Computed values

2H-AlN, native N interstitial paired with a Zr-for-Al substitution (N(i)–Zr(Al)), charge -1, spin 1/2, about C1 symmetry, nucleus: Al with 4 N at 1.78 to 1.92 Å, 1.78 Å from the atom with the most spin by PBEsol on HSE06 geometries (remark: this charge is never the stable one; the isotropic part lacks core polarization) → isotropic hyperfine parameter a for ²⁷Al -7.02 MHz, ²⁷Al dipolar hyperfine coupling b (A∥ = a_iso + 2b) 1.27 MHz
corundum (Al2O3), interstitial Ta (Ta(i)), charge 0, spin 1/2, about C1 symmetry, nucleus: Al with 5 O at 1.84 to 2.09 Å, 2.58 Å from the atom with the most spin by PBEsol on HSE06 geometries (remark: the isotropic part lacks core polarization) → isotropic hyperfine parameter a for ²⁷Al -63.6 MHz, ²⁷Al dipolar hyperfine coupling b (A∥ = a_iso + 2b) -1.03 MHz